First-principles data

substitutional Al at a top-layer Si site of the Si-terminated Mo₃Si(110) surface; RPBE on rescaled rev-vdW-DF2 geometries (remark: the same calculation in rev-vdW-DF2 missed its lab check on pure metals); substitution energy of Al for Si relative to bulk Al and bulk Si: 0.63 eV; E_segr from a like site at 3.2 Å depth to this site (negative if exothermic): 0.39 eV
one platinum atom incorporated on the tantalum sublattice of TaSi₂ at 3.3 Å below the silicon-terminated (10-12) face; rev-vdW-DF2 (remark: this method missed its lab check on pure metals); substitution energy of Pt for Ta relative to bulk Pt and bulk Ta: 1.18 eV; E_segr from a like site at 4.2 Å depth to this site (negative if exothermic): -0.45 eV
substitutional C at the Si site 0.6 Å below the Co/Si-terminated CoSi(100) surface, relaxed C position: off-site; r2SCAN+rVV10 on rescaled rev-vdW-DF2 geometries (remark: the same calculation in rev-vdW-DF2 missed its lab check on pure metals; the slab may have a lower magnetic state; the clean slab may be magnetic); substitutional defect formation energy (μ_C from gaseous CH₄ minus 2 H₂, μ_Si from bulk solid Si): 4.32 eV
substitutional Ni at a lattice site 4.5 Å below the stepped Rh(211) surface; rev-vdW-DF2 (remark: this method missed its lab check on pure metals); energy of substituting an atom from ferromagnetic solid nickel for rhodium, with the removed atom going to solid rhodium: 0.22 eV
substitutional Ge at a top-layer Al site of the Al-terminated Al₃Ti(110) surface; BEEF-vdW on rescaled rev-vdW-DF2 geometries (remark: the same calculation in rev-vdW-DF2 missed its lab check on pure metals); substitution energy of Ge for Al relative to bulk Ge and bulk Al: -0.45 eV; E_segr from a like site at 5.4 Å depth to this site (negative if exothermic): -0.49 eV
substitutional W at the Co site 1.9 Å below the Co/Si-terminated CoSi₂(110) surface; rev-vdW-DF2 (remark: this method missed its lab check on pure metals); E_sub (W from W(s), Co to FM Co(s)): 2.57 eV
one Sn atom replacing one Si atom 4.1 Å under the Si-terminated (10-12) face of NbSi₂; r2SCAN+rVV10 on rescaled rev-vdW-DF2 geometries (remark: the same calculation in rev-vdW-DF2 missed its lab check on pure metals); ΔE_sub for host + α-Sn(s) → Sn-substituted host + Si(s): 1.50 eV
substitutional Ta at a site 3.7 Å below the Cu(110) surface; r2SCAN+rVV10 on rescaled rev-vdW-DF2 geometries (remark: the same calculation in rev-vdW-DF2 missed its lab check on pure metals); substitution energy of Ta for Cu relative to bulk Ta and bulk Cu: 1.34 eV
substitutional In at the Si site 0.3 Å below the Ni/Si-terminated NiSi(111) surface, axis convention b < a < c; BEEF-vdW on rescaled rev-vdW-DF2 geometries (remark: the same calculation in rev-vdW-DF2 missed its lab check on pure metals); reaction energy of In-for-Si substitution by InH₃ gas, with 3/2 H₂(g) and solid Si as by-products: -2.07 eV; E_segr from a like site at 4.9 Å depth to this site (negative if exothermic): -1.37 eV
one Ge atom replacing one Al atom 2.8 Å under the Al-terminated (100) face of RuAl; r2SCAN+rVV10 on rescaled rev-vdW-DF2 geometries (remark: the same calculation in rev-vdW-DF2 missed its lab check on pure metals); substitution energy of Ge for Al relative to bulk Ge and bulk Al: 0.65 eV; E_segr from a like site at 5.8 Å depth to this site (negative if exothermic): 0.17 eV
single S-for-Ni substitution (site depth 4.4 Å) in Ni-terminated δ-Ni₂Si(100), axis convention b < a < c; RPBE on rescaled rev-vdW-DF2 geometries (remark: the same calculation in rev-vdW-DF2 missed its lab check on pure metals; the clean slab may be magnetic); formation energy of substitutional S from gaseous H₂S, yielding H₂ gas and ferromagnetic bulk Ni: 3.30 eV
substitutional W at the Sc site 0.2 Å below the Al/Sc-terminated Al₃Sc(111) surface; rev-vdW-DF2 (remark: this method missed its lab check on pure metals); substitution energy of W for Sc relative to bulk W and bulk Sc: 1.27 eV; E_segr from a like site at 4.9 Å depth to this site (negative if exothermic): -0.78 eV
(0001) face of ruthenium with one arsenic atom incorporated substitutionally in its first atomic layer; RPBE on rescaled rev-vdW-DF2 geometries (remark: the same calculation in rev-vdW-DF2 missed its lab check on pure metals); reaction energy of As-for-Ru substitution by AsH₃ gas, with 3/2 H₂(g) and solid Ru as by-products: -1.69 eV; E_segr from a like site at 4.2 Å depth to this site (negative if exothermic): -2.17 eV
substitutional F at a top-layer Al site of the Al-terminated θ-CuAl₂(001) surface, relaxed F position: off-site; RPBE on rescaled rev-vdW-DF2 geometries (remark: the same calculation in rev-vdW-DF2 missed its lab check on pure metals; metastable, as the impurity lies lower away from the site); ΔE for host + HF(g) → host with F replacing one Al + ½ H₂(g) + Al(s): -1.16 eV; E_segr from a like site at 4.7 Å depth to this site (negative if exothermic): -1.74 eV
substitutional Si at a lattice site 4.0 Å below the stepped Mo(321) surface; rev-vdW-DF2 (remark: this method missed its lab check on pure metals); substitution energy of Si for Mo relative to bulk Si and bulk Mo: -0.36 eV
substitutional O on the Si site 4.5 Å below the Mo/Si-terminated (110) surface of tetragonal MoSi₂; BEEF-vdW on rescaled rev-vdW-DF2 geometries (remark: the same calculation in rev-vdW-DF2 missed its lab check on pure metals); substitutional formation energy E_f (μ_O from gaseous H₂O minus H₂, μ_Si from bulk solid Si): 3.81 eV